Calculations on ordered Zr0.25Ti0.75Si2 [Amm2, No. 38] with DFT-r2SCAN yield an electronic DOS in a window of about ±0.4 eV centered on the Fermi energy of 0.260 states/eV per atom.

Calculations on Se substituting for S in rock-salt LaS [Fm-3m] (3.7% Se) with optB88-vdW yield an electronic DOS in a window of about ±0.4 eV centered on the Fermi energy of 0.491 states/eV per atom.

With DFT (LDA), we obtain for TiFe3N [Pm-3m] an electronic DOS in a window of about ±0.4 eV centered on the Fermi energy of 0.908 states/eV per atom, a spin polarization ratio near the Fermi energy of 6.63 % and a highest spin magnetic moment among all atomic sites of 0.195 μ_B.

Calculations on eta-Sn4Au [Ccce, No. 68] with DFT (LDA) yield an electronic DOS in a window of about ±0.4 eV centered on the Fermi energy of 0.394 states/eV per atom.